First-principles data

1. bare (-111) surface of monoclinic ZrO2, surface Zr atom (bonded to 6 O, and to Cl of the adsorbate; 1.3 Å below the adsorbate-free surface's top heavy atom) beside the adsorbed product of the step MoO2Cl2 → MoO2Cl* + Cl*, θ = 0.75 nm⁻²: r2SCAN ΔSCF on r2SCAN+rVV10 geometries (remark: its lab check passed, but had no case like this; its calibration, in a metal, may not carry over; the product may have lower forms; less sure for a transition metal in a compound) core-level Zr 3d5/2 binding energy (from the vacuum level of the adsorbate-free surface, calibrated to one measured line) 186.78 eV